Task: estimate the DFT-LDA result for InAl2Ga2PAs4 (Cm) (remark: doubtful: it includes the strain energy of another functional's geometry).
Answer: formation energy from the elements -0.36 eV per atom